DFT results

PBE+D3(BJ) predicts that ReMoS$_3$Se (P3m1, trigonal) has a density of states within about 0.2 eV of the Fermi energy of 0.489 states/eV per atom, a degree of spin polarisation around E$_F$ of 17.50 % and a maximum local spin moment of 0.422 μB. LAK predicts that Ru$_2$Cu$_3$ (R$\bar{3}$m, rhombohedral) has a density of states within about 0.2 eV of the Fermi energy of 0.735 states/eV per atom. PBE gives ordered Sr$_{0.5}$Ca$_{0.5}$SnO$_3$ (P4/mmm, tetragonal) a computed smallest direct gap of 1.420 eV. PBE0@PBE gives LaYAl$_2$O$_6$ (P4/mmm, tetragonal) (pressurized to 20 GPa) a computed smallest direct gap of 6.125 eV. GFN1-xTB (tight binding) predicts that ordered AlP$_{0.75}$As$_{0.25}$ (Pm, monoclinic) has a B$_0$ of 69 GPa. PBEsol gives Hf$_2$TaC$_3$ (I4/mmm, tetragonal) an atomic volume of 12 Å³/atom. r2SCAN+D4 predicts that In$_2$AlAs$_2$Sb (Imm2, orthorhombic) has a computed bandgap of 0.4 eV. PBEsol predicts that ordered Ga$_{0.75}$In$_{0.25}$P (R3m, rhombohedral) has an atomic volume of 21 Å³/atom. PBE predicts that TiIr$_3$O$_8$ (C2/m, monoclinic) (+3.6% uniaxial strain parallel to [010]) has an atomic volume of 11 Å³/atom. Experimentally, AlP (cubic, F-43m) at ambient pressure has a density of 2.4 g/cm³ (300 K). LDA gives AlP (R$\bar{3}$m, rhombohedral) (pressurized to 12 GPa) an a of 3.671 Å, a cell length c of 18.92 Å, a calculated density of 2.615 g/cm^3, a mean nearest-neighbour distance of 2.215 Å and a mean Al-site bond distance (CN = 4) of 2.328 Å. PET-OMat-S (machine-learned potential) gives Sr$_2$TiMnO$_6$ (P4/mmm, tetragonal) (remark: not the ground state) an elastic stiffness coefficient c$_{44}$ of 104.8 GPa. MACE-MPA-0 (machine-learned potential) predicts that GeTe$_2$ (P4$_2$/nmc, tetragonal) (remark: doubtful: it includes the strain energy of another functional's geometry) has a ΔE$_f$ of 0.0 eV per atom. GFN1-xTB (tight binding) predicts that Al4P2AsSb (P-42m) has an atomic volume of 22 Å³/atom. PBEsol predicts that HfZr$_5$N$_6$ (Cm, monoclinic) has a ΔE$_f$ of -1.9 eV per atom. PBE gives a sheet of NiO (on the lattice of SnO) a density of states within about 0.4 eV of the Fermi energy of 1.002 states/eV per atom, a degree of spin polarisation around E$_F$ of -25.38 % and a maximum local spin moment of 0.529 μB. PBE gives FePtPdNi (Pmmm) (-1% uniaxial strain along [001]) a computed bandgap of 0.0 eV.